Relaxed structures from a DFT study of gaseous SbCl3(thf); name: trichloro(tetrahydrofuran)antimony

They can include metastable forms and fragments. An ion may have rearranged or come apart. Learned potentials proposed many of the starting structures.

The neutral form of SbCl3(thf) (4 C, 3 Cl, 8 H, 1 O and 1 Sb atoms, singlet), relaxed in ωB97X-D3(BJ):
17
pbc="F F F"
Sb 2.233 -0.335 1.718
Cl 3.707 -1.578 3.066
Cl 0.592 -1.998 1.695
Cl 3.291 -0.928 -0.27
C -0.942 -0.41 -1.25
C -1.727 0.126 -0.033
C -0.736 1.08 0.662
O 0.539 0.857 0.044
C 0.269 0.517 -1.323
H -1.53 -0.399 -2.179
H -0.607 -1.441 -1.068
H -2.031 -0.691 0.635
H -2.635 0.668 -0.337
H -0.624 0.892 1.741
H -1.017 2.138 0.519
H 0.043 1.445 -1.881
H 1.174 0.057 -1.739

The cation of SbCl3(thf) (4 C, 3 Cl, 8 H, 1 O and 1 Sb atoms, charge +1, doublet), relaxed in ωB97X-D3(BJ):
17
pbc="F F F"
Sb 2.251 -0.758 1.116
Cl 3.822 -1.361 2.716
Cl 1.26 -2.739 0.621
Cl 3.543 -0.332 -0.688
C -1.332 0.059 -1.169
C -1.735 0.867 0.069
C -0.655 0.501 1.069
O 0.556 0.363 0.231
C 0.181 0.192 -1.199
H -1.783 0.442 -2.095
H -1.624 -0.997 -1.057
H -2.735 0.611 0.443
H -1.712 1.948 -0.139
H -0.848 -0.471 1.553
H -0.436 1.269 1.822
H 0.54 1.096 -1.71
H 0.707 -0.691 -1.585

The anion of SbCl3(thf) (4 C, 3 Cl, 8 H, 1 O and 1 Sb atoms, charge -1, doublet), relaxed in ωB97X-D3(BJ):
17
pbc="F F F"
Sb 2.06 1.217 1.726
Cl 2.904 -1.193 2.028
Cl 0.902 3.44 1.155
Cl 3.203 1.313 -0.346
C -0.492 0.427 -1.096
C 0.111 -0.97 -0.812
C -0.722 -1.484 0.371
O -1.964 -0.784 0.301
C -1.61 0.553 -0.051
H -0.904 0.476 -2.117
H 0.245 1.236 -0.994
H 1.181 -0.928 -0.561
H -0.003 -1.632 -1.685
H -0.938 -2.563 0.334
H -0.212 -1.261 1.327
H -2.516 1.057 -0.42
H -1.245 1.097 0.84

The neutral form of SbCl2(thf) (4 C, 2 Cl, 8 H, 1 O and 1 Sb atoms, doublet), relaxed in ωB97X-D3(BJ):
16
pbc="F F F"
Sb 2.834 0.62 -0.82
Cl 1.369 2.393 -0.364
Cl 4.54 1.996 -1.692
C -1.265 0.273 0.865
C -1.34 -0.113 -0.627
C -0.269 -1.194 -0.762
O 0.738 -0.823 0.182
C 0.053 -0.358 1.354
H -1.255 1.365 0.991
H -2.12 -0.123 1.433
H -2.334 -0.473 -0.929
H -1.081 0.749 -1.259
H 0.203 -1.245 -1.754
H -0.662 -2.196 -0.504
H -0.131 -1.219 2.021
H 0.719 0.351 1.866

The cation of SbCl2(thf) (4 C, 2 Cl, 8 H, 1 O and 1 Sb atoms, charge +1, singlet), relaxed in ωB97X-D3(BJ):
16
pbc="F F F"
Sb 2.814 -0.082 -0.394
Cl 2.219 -2.293 -0.425
Cl 3.292 0.101 1.825
C -1.406 0.237 0.663
C -1.328 -0.216 -0.798
C -0.072 0.471 -1.296
O 0.813 0.505 -0.099
C 0.036 0.161 1.129
H -1.781 1.269 0.735
H -2.053 -0.406 1.275
H -1.22 -1.31 -0.865
H -2.207 0.08 -1.388
H -0.229 1.518 -1.59
H 0.459 -0.072 -2.093
H 0.34 -0.853 1.427
H 0.324 0.89 1.895

The anion of SbCl2(thf) (4 C, 2 Cl, 8 H, 1 O and 1 Sb atoms, charge -1, singlet), relaxed in ωB97X-D3(BJ):
16
pbc="F F F"
Sb -0.269 -3.246 0.861
Cl 0.387 -3.25 -1.484
Cl -2.554 -2.491 0.485
C -0.744 0.86 0.587
C -0.437 0.43 -0.866
C 1.096 0.443 -0.924
O 1.512 1.363 0.088
C 0.649 1.094 1.191
H -1.343 1.785 0.61
H -1.293 0.076 1.128
H -0.838 -0.567 -1.093
H -0.862 1.146 -1.587
H 1.509 0.791 -1.884
H 1.492 -0.566 -0.707
H 0.99 0.182 1.717
H 0.705 1.952 1.88
